First-principles data

Compound & Space group & Case & Method & Average nearest-neighbor distance [Å] & z$_{max}$ − z$_{min}$ of the slab's atomic positions [Å] & Separation of the closest pair of atoms [Å] \\
\hline
Fe$_2$Zr$_2$CSi$_2$(100) & C2/m & 4.0 Å thick layer & DFT (PBEsol) & 2.060 & 3.025 & 1.695 \\
BaMgAu(101) & P4/nmm & 4.0 Å thick layer & DFT (r2SCAN) & 2.821 & 3.086 & 2.652 \\